compound, space group, system, functional, remark, result
α-cristobalite SiO₂(101) surface with 4.9 single silanols/nm², -, "etch step (*O)Si(CH3)3 + H2O(g) → *OH + Si(CH3)3(OH)(g) (H2O breaking the last Si-O back bond), in-plane cell area of 1.63 nm²", HSE06-D3(BJ)//r2SCAN+rVV10, -, lowest unoccupied energy level of the slab relative to vacuum after the reaction step and removal of any gaseous product -1.46 eV
amorphous InGaZnO4 of low density (5.53 g/cm³), -, "O atom (neighbours Ga at 1.87 Å (which has 5 O), Zn at 1.92 Å (5 O), Ga at 1.93 Å (5 O)), defect-free, quenched sample 2, 1 eV broadening, energy scale calibrated to ZnO's measured peak", LAK with a full core hole on r2SCAN geometries, not checked against measurements; a learned potential made the glass, "O K-edge XANES peak height (absolute cross section, peak 1 of 3) 0.98 Mb; cross section at the 2nd of 3 maxima in the O K-edge NEXAFS 1.00 Mb; σ_peak (O K-edge XAS, peak 3 of 3) 0.36 Mb"
the reaction Ru(CO)5(g) → Ru(s) + 5 CO(g), -, -, optB88-vdW//rev-vdW-DF2, "this method missed its lab check, putting depositions too far uphill", "reaction energy (electronic) 3.33 eV; free energy of reaction, ΔG_r, at 200 °C and a partial pressure of 1 bar for each gas 0.40 eV; free energy of reaction, ΔG_r, at 300 °C and a partial pressure of 1 bar for each gas -0.15 eV; free energy of reaction, ΔG_r, at 400 °C and a partial pressure of 1 bar for each gas -0.70 eV"
orthorhombic HfO₂, Pca2₁, "vacant hafnium site (Va_Hf), net magnetization 1 μB (q = -3), 0 μB (q = -4), metastable geometry for q = -4", HISS, "one charge is never the lowest (negative U); from an extrapolated curve; such barriers missed their lab check, and real ones can be far lower", "classical thermal barrier for hole capture from the 1D configuration-coordinate model, starting charge state -4 0.13 eV"